DFT results

## trigonal Pd4CuIn in No. 156, on the lattice of Ag4CuIn
MS1 results
remark: doubtful: the cells may be in different spin or electronic states, so their differences needn't come from the stated change
DOS near EF (about ±0.2 eV): 1.096 states/eV per atom

## monoclinic CaAu2P in No. 8
GGA-PBEsol results
DOS near EF (about ±0.2 eV): 0.430 states/eV per atom
Fermi-surface average of vF: 4.392 10⁵ m/s
orientationally averaged unscreened plasma frequency: 3.479 eV
direction-averaged ρλ: 19.89 10⁻¹⁶ Ω m²

## monoclinic SnSiGe2 in No. 6, +1% uniaxial strain along [010]
r²SCAN results
DOS near EF (about ±0.2 eV): 0.021 states/eV per atom
strain-induced change in total energy: 0.877 meV atom⁻¹
uniaxial normal stress (compression negative): 1.102 GPa

## rhombohedral LaCoAl4Ge2 in No. 166
DFT-LDA results
DOS near EF (about ±0.2 eV): 0.382 states/eV per atom

## hexagonal IrSb in No. 194, +2.4% uniaxial strain along [1-100]
r²SCAN results
DOS near EF (about ±0.2 eV): 0.456 states/eV per atom
Fermi-surface average of vF: 7.778 10⁵ m/s
strain-induced change in total energy: 4.681 meV atom⁻¹
uniaxial normal stress (compression negative): 3.282 GPa

## hexagonal ZnAl3 in No. 187
SCAN results
DOS near EF (about ±0.2 eV): 0.395 states/eV per atom
Fermi-surface average of vF: 10.90 10⁵ m/s

## tetragonal Y3Ni2Cu in No. 123
GGA-PBEsol results
DOS near EF (about ±0.2 eV): 0.698 states/eV per atom
Voigt–Reuss–Hill shear modulus: 37.63 GPa
Hill-averaged Young's modulus: 98.81 GPa
second-order elastic constant C11: 141.7 GPa
second-order elastic constant C12: 65.46 GPa
second-order elastic constant C13: 57.84 GPa

## tetragonal Pd2AuAl3 in No. 123
WC results
DOS near EF (about ±0.2 eV): 0.259 states/eV per atom

## orthorhombic LaNiO3 in No. 74, +2.25% shear strain between [010] and [001]
HSE12s results
remark: doubtful: the cell isn't fully relaxed
DOS near EF (about ±0.2 eV): 0.112 states/eV per atom
strain-induced change in total energy: 1.784 meV atom⁻¹
σ_shear: 2.401 GPa

## orthorhombic TaCo2B4 in No. 71
HSE results
DOS near EF (about ±0.2 eV): 0.193 states/eV per atom

## tetragonal TaAgAl in No. 107
HSE03 results
DOS near EF (about ±0.2 eV): 0.410 states/eV per atom
Fermi-surface average of vF: 4.710 10⁵ m/s

## Sr2Fe2OS2Cl2 in I4/mmm, +1% uniaxial strain along [001]
GGA-PBEsol results
DOS near EF (about ±0.2 eV): 0.410 states/eV per atom
spin polarization ratio near the Fermi energy: -66.77 %
highest spin moment of any atom: 3.350 μ_B
strain-induced change in total energy: 0.449 meV atom⁻¹
uniaxial normal stress (compression negative): 0.835 GPa

## tetragonal TaAu in No. 123, on the lattice of TaPt
MS0 results
DOS near EF (about ±0.2 eV): 0.639 states/eV per atom
Fermi-surface average of vF: 6.650 10⁵ m/s

## orthorhombic Sr3In4 in No. 71
WC results
remark: doubtful: it relaxed to a cell whose proportions differ from the given one's by over 8%
DOS near EF (about ±0.2 eV): 0.461 states/eV per atom

## hexagonal Y3Ir2CuAl3 in No. 189, on the lattice of Y3Ni2CuAl3
TM results
DOS near EF (about ±0.2 eV): 0.526 states/eV per atom

## CrRh5 in Cmmm
AM05 results
DOS near EF (about ±0.2 eV): 0.972 states/eV per atom
spin polarization ratio near the Fermi energy: 21.87 %
highest spin moment of any atom: 1.249 μ_B

## orthorhombic BaCaGeBi in No. 47, on the lattice of BaCaSnBi
r²SCAN results
DOS near EF (about ±0.2 eV): 0.478 states/eV per atom
Fermi-surface average of vF: 7.891 10⁵ m/s

## Nb2VRh in P4/mmm, +3% biaxial strain in the (001) plane
r²SCAN results
DOS near EF (about ±0.2 eV): 0.871 states/eV per atom
Fermi-surface average of vF: 3.102 10⁵ m/s
strain-induced change in total energy: 27.41 meV atom⁻¹
mean biaxial stress (tension positive): 8.979 GPa

## tetragonal Ba2TaO4 in No. 139, at 2 GPa
OFR2 results
DOS near EF (about ±0.2 eV): 0.304 states/eV per atom

## Au3Zn in P-6m2
optB86b-vdW results
DOS near EF (about ±0.2 eV): 0.311 states/eV per atom
Fermi-surface average of vF: 9.690 10⁵ m/s
Voigt–Reuss–Hill shear modulus: 24.86 GPa
Hill-averaged Young's modulus: 70.41 GPa
second-order elastic constant C11: 159.1 GPa
second-order elastic constant C12: 128.1 GPa

## AgNi2Ga in P4/mmm, on the lattice of PdNi2Ga
WC results
DOS near EF (about ±0.2 eV): 0.362 states/eV per atom
Fermi-surface average of vF: 3.097 10⁵ m/s
highest spin moment of any atom: 0.000 μ_B

## hexagonal LaCu in No. 194
HSEsol results
DOS near EF (about ±0.2 eV): 0.950 states/eV per atom
Fermi-surface average of vF: 4.278 10⁵ m/s

## InAl3AsBi3 in R3m
rev-vdW-DF2 results
DOS near EF (about ±0.2 eV): 0.086 states/eV per atom

## rhombohedral PdPtH6 in No. 148
DFT-LDA results
DOS near EF (about ±0.2 eV): 0.132 states/eV per atom

## triclinic W8NbMo in No. 2, -4.5% biaxial strain in the (001) plane
r2SCAN+SOC results
DOS near EF (about ±0.2 eV): 0.412 states/eV per atom

## orthorhombic Ba2Au3Ga in No. 25
HSE results
DOS near EF (about ±0.2 eV): 0.448 states/eV per atom

## trigonal Y2Pt3AuAl2 in No. 156, on the lattice of Y2Pt3NiAl2
N12-SX results
DOS near EF (about ±0.2 eV): 0.426 states/eV per atom

## trigonal Ag3CuAl6 in No. 164
HSE results
DOS near EF (about ±0.2 eV): 0.185 states/eV per atom

## TaIrRhZn in I-4m2, +0.75% uniaxial strain along [001]
r²SCAN results
DOS near EF (about ±0.2 eV): 0.280 states/eV per atom
Fermi-surface average of vF: 7.405 10⁵ m/s
strain-induced change in total energy: 0.574 meV atom⁻¹
uniaxial normal stress (compression negative): 1.326 GPa

## tetragonal TaGa2Al3 in No. 115, on the lattice of HfGa2Al3
DFT-LDA results
DOS near EF (about ±0.2 eV): 0.422 states/eV per atom

## tetragonal LaRh2GaGe in No. 107
OFR2 results
DOS near EF (about ±0.2 eV): 0.486 states/eV per atom

## tetragonal MgYSn2 in No. 123
DFT-LDA results
DOS near EF (about ±0.2 eV): 0.463 states/eV per atom
Fermi-surface average of vF: 6.854 10⁵ m/s